When an In atom (neighbours O at 2.10, 2.12, 2.19, 2.19 and 2.29 Å; nearest metal Zn at 3.01 Å; 3.67 Å from the defect) at an O vacancy (charge +1; the missing O was bonded to 4 In; nearest metals In at 1.9 Å, In at 2.1 Å, In at 2.4 Å, In at 2.9 Å and In at 3.7 Å) in a-In-Zn-O (cation ratio In:Zn = 5:1) is calculated with HSE06 on r²SCAN geometries (remark: a learned potential made the glass; it may ionize in a larger cell; this form is never the stable one in HSE06), the atomic s spin population ρ_s in the PAW sphere is 0.002 electrons, the p-orbital spin population in the atom's PAW sphere is 0.000 electrons and the local d spin magnetization in the PAW sphere is 0.000 electrons.